{"compound": "orthorhombic titanium tantalum silicide (TiTaSi₄)", "space_group": "Amm2", "system": "neutral Ti monovacancy (V_Ti), 30-atom supercell, elemental reference states", "method": "LDA", "remark": "doubtful: it includes the strain energy of another functional's geometry", "formation energy [eV]": 2.37}
{"compound": "monoclinic BiCdS₂Br(100) surface", "space_group": "C2/m", "system": "slab thickness = 19.9 Å", "method": "HSE06@PBE", "calculated band gap [eV]": 1.68}
{"compound": "VCr2SeSTe4", "system": "neutral V-on-Cr antisite (6-fold site) in a sheet, 27-atom cell", "method": "PBEsol", "remark": "not the ground state; doubtful", "height between the outermost atoms [Å]": 3.797, "mean outward shift of the defect site's first shell of neighbours [Å]": 0.028, "largest shift of a host atom [Å]": 0.120}
{"compound": "monoclinic ordered Hf₀.₆Zr₀.₄S₂", "space_group": "C2/m", "system": "2D sheet, 2L", "method": "r²SCAN+D3(BJ)", "ionization potential [eV]": 6.71}
{"compound": "CaHfIrZn", "space_group": "F-43m", "system": "(110) surface, 7.0 Å film", "method": "PBEsol", "calculated band gap [eV]": 0.00}
{"compound": "CoCrS2Br2", "space_group": "Pmm2", "system": "sheet, 1 layer", "method": "rev-vdW-DF2", "remark": "doubtful", "density of states within about 0.2 eV of the Fermi level [states/eV per atom]": 0.214, "spin polarisation near the Fermi level [%]": 38.57}
{"compound": "rhombohedral gallium aluminum nitride (Ga₂AlN₃)", "space_group": "R3", "system": "Si dopant on a Ga site (Si_Ga) (site 2 of 2), 1 of 16 replaced", "method": "PET-OMAD-S (machine-learned potential)", "substitution energy [eV]": -1.31}
{"compound": "cubic tantalum cobalt nitride (Ta₄Co₂N)", "space_group": "Fd3̄m", "system": "neutral Ta on the Co site (Ta_Co), 28-atom supercell, elemental reference states", "method": "PBE", "formation energy [eV]": 1.13}
{"compound": "monoclinic indium gallium aluminum nitride (InGa₄AlN₆)", "space_group": "Cm", "method": "PBE", "calculated widest gap near the Fermi level [eV]": 1.645, "calculated gap between filled and empty levels [eV]": 1.645}
{"compound": "tetragonal Ag-Au compound Ag₃Au₅", "space_group": "I4/mmm", "system": "neutral Ag monovacancy (V_Ag) (next to 4 Ag and 8 Au), 32-atom host supercell, Au-rich regime", "method": "SevenNet-0 (machine-learned potential)", "formation energy [eV]": 0.29}
{"compound": "orthorhombic lithium zinc antimonide (LiZnSb)", "space_group": "Cmc2₁", "system": "neutral Sb monovacancy (V_Sb), 24-atom supercell, elemental reference states", "method": "SevenNet-l3i5 (machine-learned potential)", "formation energy [eV]": 1.73}
{"compound": "Ti2TaMoSe8", "space_group": "Pmm2", "method": "rev-vdW-DF2", "density of states within about 0.4 eV of the Fermi level [states/eV per atom]": 0.531}
{"compound": "tetragonal Ru-Ir compound RuIr(110) surface", "space_group": "P4/mmm", "system": "slab thickness = 11.4 Å", "method": "r2SCAN", "work function [eV]": 5.30}
{"compound": "rhombohedral BiSbTe₃", "space_group": "R3m", "system": "2D sheet, 2L", "method": "PBE+D3(BJ)", "remark": "doubtful", "ionization potential [eV]": 4.76}
{"compound": "GeS", "system": "neutral Ge on the S site (Ge_S) in a sheet, supercell of 32 atoms", "method": "PBE", "electron affinity [eV]": 4.19}
{"compound": "monoclinic ordered SnS₁.₅Se₀.₅", "space_group": "Cm", "system": "2D sheet, 1L nanosheet", "method": "r²SCAN+D3(BJ)", "remark": "doubtful", "electron effective mass [m_e]": 0.36}
{"compound": "zinc selenide (ZnSe)", "system": "(110) slab, slab thickness = 7.9 Å", "method": "PBE", "remark": "doubtful: it includes the strain energy of another functional's geometry", "surface energy [J/m2]": 0.28, "expt.": "surface energy 0.6 J/m² ((110) face, fracture energy, fracture experiments)"}
{"compound": "SnSi3", "space_group": "P3m1", "system": "Bi substituting for Sn, 1 in 9", "method": "PBEsol", "substitution energy [eV]": 0.95}
{"compound": "Hf3S4Se2", "system": "P substituting for S (site 3 of 4) in a sheet, 1 in 12", "method": "WC", "calculated widest gap near the Fermi level [eV]": 0.704, "calculated gap between filled and empty levels [eV]": 0.000}
{"compound": "hexagonal tantalum vanadium nitride (TaVN₂)", "space_group": "P6̄", "method": "r2SCAN", "remark": "doubtful: it includes the strain energy of another functional's geometry", "formation energy [eV/atom]": -1.26}
{"compound": "GeBi₂S₂Te₂", "system": "2D sheet", "method": "HSE03", "remark": "doubtful: the step to a band edge, which was taken from another method's bands, may not hold here", "ionization potential [eV]": 5.30}
{"compound": "Zn5S4Te", "space_group": "I-4m2", "method": "r2SCAN", "electron effective mass [m_e]": 0.18}
{"compound": "orthorhombic ordered Ge₀.₅Si₀.₅O₂(100) surface", "space_group": "Cmmm", "system": "slab thickness = 6.1 Å", "method": "r²SCAN+D3(BJ)-ATM", "surface energy [J/m2]": 1.25}
{"compound": "monoclinic SnHfSe₂Te₂", "space_group": "Pm", "system": "2D sheet, 1L nanosheet", "method": "PBE+D3(BJ)", "mean distance to the nearest neighbour [Å]": 2.747, "height between the outermost atoms [Å]": 3.438, "lattice constant a [Å]": 3.808, "lattice constant b [Å]": 6.955}
{"compound": "PbCdTe2", "space_group": "R-3m", "method": "r2SCAN", "remark": "doubtful: it includes the strain energy of another functional's geometry", "formation energy [eV/atom]": -0.44}
{"compound": "TiSe", "space_group": "Pnma", "method": "PBE", "remark": "doubtful: it includes the strain energy of another functional's geometry", "formation energy [eV/atom]": -1.09, "expt.": "TiSe (phase not stated): formation enthalpy -222 kJ/mol, or -1.15 eV/atom (298.15 K, provisional value, uncertainty 42 kJ/mol, phase homogeneity range uncertain, calorimetry)"}
{"compound": "hexagonal tantalum indium selenide (TaInSe₂)", "space_group": "P6̄m2", "system": "(112̄0) slab, slab thickness = 5.1 Å", "method": "PBEsol", "mean distance to the nearest neighbour [Å]": 2.643, "distance between the film's outermost nuclei [Å]": 3.822, "shortest distance between two atoms [Å]": 2.494}
{"compound": "C15 Cr₂Ta", "method": "PBE", "remark": "doubtful", "density of states within about 0.4 eV of the Fermi level [states/eV per atom]": 0.966}
{"compound": "monoclinic PbSnSi₂Ge₄", "space_group": "Cm", "method": "GFN1-xTB (tight binding)", "volume [Å³/atom]": 26.2}
{"compound": "monoclinic PtSnS₂Se₂", "space_group": "Pm", "method": "PBE+D3(BJ)", "bulk modulus [GPa]": 46}
{"compound": "hexagonal Hf-Mg compound HfMg(112̄0) surface", "space_group": "P6̄m2", "system": "slab thickness = 7.6 Å", "method": "PBE", "mean distance to the nearest neighbour [Å]": 2.950, "distance between the film's outermost nuclei [Å]": 6.234, "shortest distance between two atoms [Å]": 2.834}
{"compound": "tetragonal gallium aluminum phosphide (Ga₂AlP₃)", "space_group": "I4̄m2", "method": "PBEsol+D3(BJ)", "calculated smallest direct gap [eV]": 1.726}